Simulation summary

Q: What does r²SCAN give for Rb3LuSi2O7 [P6_3/mmc]?
A: The heat of formation is -2.90 eV per atom.

Q: What does r²SCAN give for Li3Pm2TbSe6 [C2/m]?
A: The heat of formation is -1.94 eV per atom.

Q: What does r2SCAN+U+rVV10 give for LiMn5Br12 [C2/m]?
A: The heat of formation is -1.23 eV per atom.

Q: What does r2SCAN+rVV10 give for C4H8Cl4NOP [P2_1/c]?
A: The heat of formation is -0.47 eV per atom.

Q: What does r²SCAN give for Ca8Mg2Ga [C2/m]?
A: The heat of formation is -0.11 eV per atom.

Task: estimate the r2SCAN+U+rVV10 result for K2MgMnBr6 [P2_1/c].
Answer: heat of formation -1.68 eV per atom

Task: estimate the r2SCAN+U result for Mn3O(SeO3)3 [C2/m].
Answer: heat of formation -1.45 eV per atom

Task: estimate the r²SCAN result for La3Sc7Ir4 [C2/m].
Answer: heat of formation -0.63 eV per atom

Task: estimate the r²SCAN result for ZrMnRh2 [Fm-3m].
Answer: heat of formation -0.77 eV per atom

Q: What does r2SCAN+rVV10 give for β-Hg2MoO4 [P21/c]?
A: The heat of formation is -1.38 eV per atom.

Task: estimate the r²SCAN result for SrMg11Cu [C2/m].
Answer: heat of formation -0.03 eV per atom

Task: estimate the r²SCAN result for NaFeVS3 [P2_1/m].
Answer: heat of formation -1.07 eV per atom